Calculated properties

Calculations on an ordered monolayer of the phosphonic acid C11H25O4P (R-PO(OH)2 → RPO3H* + H*, R = 11-hydroxyundecyl, H* on a surface anion) on bare α-Al2O3(0001) with rev-vdW-DF2 (remark: this kind of calculation missed its lab check; at one density or more, protons moved, so the layer isn't quite the equation's product; at one density or more, includes a rearrangement of the surface) yield a most favourable monolayer density in terms of energy per molecule (of 2.56, 3.41 and 5.11) of 2.56 molecules/nm².
With r2SCAN+rVV10 on rev-vdW-DF2 geometries, we obtain for an ordered monolayer of the amine C18H39N (R-NH2 → RNH2*, R = octadecyl) on bare Co(0001) surface (remark: this kind of calculation missed its lab check) a most favourable monolayer density in terms of energy per molecule (of 3.81, 4.76 and 5.44) of 3.81 molecules/nm².
With BEEF-vdW on rev-vdW-DF2 geometries, we obtain for an ordered monolayer of the thiol C2H6S (R-SH → RS* + ½ H2, R = ethyl) on bare Mo(110) (remark: this kind of calculation missed its lab check) a most favourable monolayer density in terms of energy per molecule (of 3.58, 4.09 and 4.77) of 3.58 molecules/nm².
With r2SCAN+rVV10 on rev-vdW-DF2 geometries, we obtain for an ordered monolayer of the carboxylic acid C13H26O2 (R-COOH → RCOO* + H*, R = dodecyl, H* on a surface anion) on clean TiO2 anatase (101) (remark: this kind of calculation missed its lab check) a most favourable monolayer density in terms of energy per molecule (of 2.58, 3.45 and 5.17) of 2.58 molecules/nm².